Computed values

When a suspended 3-cation-layer-thick TiO2 membrane cut parallel to the (001) plane of anatase (I41/amd) (without adsorbed species) is calculated with one-shot HSE06 on r²SCAN+rVV10 orbitals and geometries (remark: not checked against measurements; these methods wrongly put other TiO2 phases below rutile), the ΔE vs. bulk rutile (P42/mnm) is 552.2 meV per cation and the E_rel of the parent bulk (ref. bulk rutile, P42/mnm) is -90.5 meV per cation.